## MgNi3Ge2 (space group P63/mmc)
r²SCAN results
DOS at the Fermi level: 0.44 per eV per atom

## Fe6NiGe6 (space group Immm)
r²SCAN results
DOS at the Fermi level: 0.45 per eV per atom

## Fe2AlB2 MAB phase
r²SCAN results
DOS at the Fermi level: 0.13 per eV per atom

## CoAu3Sn6 (space group P2_1/c)
r²SCAN results
DOS at the Fermi level: 0.41 per eV per atom

## La8Ge3Sb3 (space group C2)
r2SCAN+rVV10 results
DOS at the Fermi level: 0.89 per eV per atom

## Nb12MoAl3 (space group Pmmm)
r²SCAN results
DOS at the Fermi level: 0.95 per eV per atom

## BaAu4In6 (space group P-6m2)
r²SCAN results
DOS at the Fermi level: 0.34 per eV per atom

## TaMo2Cr (space group P4mm)
r²SCAN results
DOS at the Fermi level: 0.45 per eV per atom

## Hf2CoPt9 (space group P4/mmm)
r²SCAN results
DOS at the Fermi level: 0.54 per eV per atom

## Y4PdSn3 (space group Pmm2)
r²SCAN results
DOS at the Fermi level: 0.62 per eV per atom

## Ni2RuGa3 (space group P4/mmm)
r²SCAN results
DOS at the Fermi level: 0.34 per eV per atom

## BaZnSb2 (space group Pnma)
r2SCAN+rVV10 results
DOS at the Fermi level: 0.074 per eV per atom

## Ni2SbSe3 (space group R-3m)
r2SCAN+rVV10 results
DOS at the Fermi level: 0.46 per eV per atom

## Sc2V3Ge4 (space group P2_1/c)
r²SCAN results
DOS at the Fermi level: 0.36 per eV per atom

## YBi3Ru4O14 (space group R-3m)
r²SCAN results
DOS at the Fermi level: 0.26 per eV per atom

## La2Ag4Ga3Sn (space group P-4m2)
r²SCAN results
DOS at the Fermi level: 0.51 per eV per atom

## HfRhIrSn (space group F-43m)
r²SCAN results
DOS at the Fermi level: 0.44 per eV per atom

## PtAu2Sn2Bi2 (space group C2/m)
r²SCAN results
DOS at the Fermi level: 0.35 per eV per atom

## Y5Pd4Ag (space group P4/mmm)
r²SCAN results
DOS at the Fermi level: 0.60 per eV per atom

## U3Cu3Sb4 (space group I-43d)
r²SCAN results
DOS at the Fermi level: 0.045 per eV per atom

## PtSb2 (space group Pnnm)
r²SCAN results
DOS at the Fermi level: 0.17 per eV per atom

## Nb5Ge2As (space group I4/mcm)
r²SCAN results
DOS at the Fermi level: 0.51 per eV per atom

## Y6Ag16Al7 (space group Fm-3m)
r²SCAN results
DOS at the Fermi level: 0.44 per eV per atom

## CaV2As2 (space group I4/mmm)
r²SCAN results
DOS at the Fermi level: 0.54 per eV per atom

## BaIn3Sn2 (space group C2/m)
r²SCAN results
DOS at the Fermi level: 0.33 per eV per atom

## Y5CuBi3 (space group P-62m)
r2SCAN+rVV10 results
DOS at the Fermi level: 0.71 per eV per atom

## Na3Sr(O2)4 (space group Fmmm)
r²SCAN results
DOS at the Fermi level: 0.54 per eV per atom

## Ba2Pd2Bi3 (space group Cmcm)
r2SCAN+rVV10 results
DOS at the Fermi level: 0.37 per eV per atom

## Sr7CaCoFe7O24 (space group R3m)
r2SCAN+U results
DOS at the Fermi level: 0.11 per eV per atom

## La2Pd4Ge3As (space group P4mm)
r²SCAN results
DOS at the Fermi level: 0.44 per eV per atom

## VWPd6 (space group P-6m2)
r²SCAN results
DOS at the Fermi level: 0.51 per eV per atom

## Y5In2Ga2 (space group Cmce)
r²SCAN results
DOS at the Fermi level: 0.71 per eV per atom